Simulation summary

We ran HSE06 on a boron-on-nitrogen antisite defect (BN) in h-BN (P63/mmc, hexagonal) (at the measured lattice, charge -1, spin 1/2, about C3v symmetry, nucleus: N with 3 B at 1.44 to 1.45 Å, 4.08 Å from the atom with the most spin, mean of 3 alike) and found that its ¹⁴N isotropic hyperfine coupling constant is 0.40 MHz, its axial part b of the ¹⁴N hyperfine interaction (A∥ = a_iso + 2b) is 0.22 MHz, its ¹⁴N nuclear quadrupole coupling constant is -0.14 MHz, its EFG asymmetry parameter η is 0.03, its integrated spin magnetization in the atom's Voronoi volume is 0.004 electrons and its l = 1 component of the spin population in the atom's PAW sphere is 0.002 electrons.
When the scandium-iron pair (ScGa–FeGa) in GaN (charge 0, spin 5/2, about C1 symmetry, nucleus: N with 3 Ga at 1.94 to 1.95 Å and 1 Fe at 1.97 Å, 1.97 Å from the atom with the most spin, mean of 2 alike) is calculated with r2SCAN on HSE06 geometries (remark: in a test radical the isotropic part was over 25% off the all-electron value), the ¹⁴N isotropic hyperfine coupling constant is 6.16 MHz and the axial part b of the ¹⁴N hyperfine interaction (A∥ = a_iso + 2b) is 1.00 MHz.
When Ti on Al's site next to Zn on Al's site in wurtzite AlN (P63mc) (charge +1, spin 1/2, about Cs symmetry, nucleus: N with 3 Al at 1.90 to 1.91 Å and 1 Zn at 2.21 Å, with the most spin) is calculated with r2SCAN on HSE06 geometries (remark: in a test radical the isotropic part was over 25% off the all-electron value), the ¹⁴N isotropic hyperfine coupling constant is 31.3 MHz and the axial part b of the ¹⁴N hyperfine interaction (A∥ = a_iso + 2b) is 25.5 MHz.
We ran DD-PBE0 on HSE06 geometries on Ge on Si's site next to Ge on Si's site in β-Si3N4 (P63/m) (charge -1, spin 1/2, about C1 symmetry, nucleus: N with 2 Si at 1.65 to 1.68 Å and 1 Ge at 1.91 Å, 1.91 Å from the atom with the most spin) (remark: this charge is never the stable one) and found that its ¹⁴N isotropic hyperfine coupling constant is 86.9 MHz, its axial part b of the ¹⁴N hyperfine interaction (A∥ = a_iso + 2b) is 7.07 MHz, its ¹⁴N nuclear quadrupole coupling constant is -1.89 MHz and its integrated spin magnetization in the atom's Voronoi volume is 0.162 electrons.